Task: estimate the DFT (r2SCAN) result for Cs3CaNp2O9 [P-3m1].
Answer: net magnetic moment 0.0 μB/atom

Task: estimate the DFT (r2SCAN) result for Ba3AgIn3 [C2/m].
Answer: field gradient Vzz (Ag) 6.11 ×10²¹ V/m² and field gradient's asymmetry (Ag) 0.61